DFT results

HSE06-D3(BJ)//r²SCAN+rVV10 run on α-cristobalite SiO2(101) surface with 4.9 single silanol groups/nm², reaction Sn-O-H* + AlMe3 → Sn-O-AlMe2* + CH4 (next cycle's ligand exchange; following O-H* + SnCl4 → O-SnCl3* + HCl and then O-SnCl3* + H2O → O-SnCl2(OH)* + HCl and then O-SnCl2(OH)* + H2O → O-SnCl(OH)2* + HCl and then O-SnCl(OH)2* + H2O → O-Sn(OH)3* + HCl; the grafted Sn is bonded to one O and one OH of the surface), calculated in a cell of 1.63 square nanometers (remark: r2SCAN+rVV10 missed its lab check on barriers; the starting surface has a lower form) finished: ΔE‡ relative to the adsorbed reactants = 0.61 eV, ΔE_TS (vs. separated reactants) = -0.75 eV, backward activation energy from the adsorbed product complex = 1.89 eV